Calculated properties

Within rVV10, monoclinic SiSTe (space group P2/m) (remark: without LO-TO splitting) is found to have a highest phonon wavenumber at q = 0 (without LO–TO splitting) of 417 cm-1.
Pu4BiAs3 (space group Pm-3m) was studied in DFT (PBEsol), where its spin polarisation near the Fermi level equals 98.84 %, its Voigt–Reuss–Hill shear modulus equals 42.15 GPa, its Young's modulus (Voigt–Reuss–Hill average) equals 106.4 GPa, its second-order elastic constant C11 equals 206.7 GPa, its second-order elastic constant C12 equals 8.75 GPa and its second-order elastic constant C44 equals 21.78 GPa.
Within MACE-MPA-0 (machine-learned potential), monoclinic SnSi7C2 (space group Cm) (+1.6% (001) biaxial strain) is found to have an energy relative to the unstrained structure of 3.520 meV atom⁻¹ and a mean in-plane stress (negative in compression) of 2.015 GPa.
Within hybrid DFT (HSE06), tetragonal Mg5TiZr4 (space group P4/mmm) (+1% (001) biaxial strain) is found to have an electronic density of states near the Fermi level (within about 0.2 eV) of 0.391 states/eV per atom.
Within rev-vdW-DF2, PdSnS2Te (space group C2/m) is found to have an E_f of -0.34 eV per atom.
Within r2SCAN+D3(BJ), monoclinic carbon tetrabromide (space group C2/c) (under 4 GPa) is found to have a cell length a of 19.71 Å, a cell length b of 10.91 Å, a c lattice constant of 19.29 Å, a ρ of 4.610 g/cm^3, an average nearest-neighbor distance of 1.932 Å and a minimum first-shell distance around C of 1.927 Å. When CBr4 (C2/c) at ambient pressure is measured, the density is 3.42 g/cm³.
Ru2In3Pb (space group Pmna) was studied in DFT (r2SCAN), where its ρ equals 9.635 g/cm^3, its average nearest-neighbor distance equals 2.763 Å, its cell length a equals 6.180 Å, its cell length b equals 6.485 Å and its c lattice constant equals 6.483 Å.
hexagonal Cd3S2Se (space group P63mc) was studied in DFT (PBEsol), where its E_f equals -0.60 eV per atom.
BaSrPBr (space group R3m) was studied in DFT (r2SCAN), where its calculated E_g (direct) equals 1.720 eV.
Within HSE06+D3, monoclinic C10H10F6ClN2P (space group C2/m) (+1.5% shear deformation between [100] and [010]) is found to have an average nearest-neighbor distance of 1.251 Å, a minimum first-shell distance around P of 1.614 Å and a largest P–ligand distance in the first coordination shell of 1.616 Å.
Within r2SCAN+D3(BJ), trigonal TaW3S2Se4Te2 (space group P3m1) (ordering with P3m1 symmetry, 8% of pairs unlike) is found to have a ρ of 8.860 g/cm^3, an average nearest-neighbor distance of 2.541 Å, a cell length a of 3.361 Å and a c lattice constant of 52.42 Å.
NaCu3S2 (space group R-3m) was studied in DFT (r2SCAN), where its electronic density of states near the Fermi level (within about 0.2 eV) equals 0.066 states/eV per atom.
Within SevenNet-0 (machine-learned potential), cubic Ga12Zr (space group Fm-3m) is found to have a minimum optical phonon frequency ω_min at the Γ point (imaginary modes negative) of -110.2 cm-1.
hexagonal manganese diboride (space group P6/mmm) (keeping the NbB2 lattice) was studied in CHGNet 0.3.0 (machine-learned potential), where its second-order elastic constant C11 equals 118.4 GPa, its second-order elastic constant C12 equals 76.63 GPa, its second-order elastic constant C13 equals -51.09 GPa, its second-order elastic constant C33 equals 10.95 GPa and its second-order elastic constant C44 equals -29.82 GPa.
Within DFT (PBEsol), tetragonal Al5N2P2Bi (space group I-4m2) is found to have a calculated bandgap of 0.00 eV.
Within DFT (PBEsol), Gd2Zr2O7 (space group C2/m) is found to have an average volume per atom of 16.5 Å³ per atom.